Calculated properties

ZnMgSe₂ [P-4m2, No. 115], P at the Se position, an ordered alloy, with the pure elements as reservoirs; HSE06 hybrid DFT (remark: not checked against measurements); formation energy (EF = Eg/2) 2.27 eV; lowest-formation-energy charge state at midgap -1 e; formation energy at the VBM for charge state +3 1.99 eV; formation energy at the VBM for charge state +2 2.12 eV; formation energy at the VBM for charge state +1 2.33 eV; formation energy at the VBM for charge state 0 2.73 eV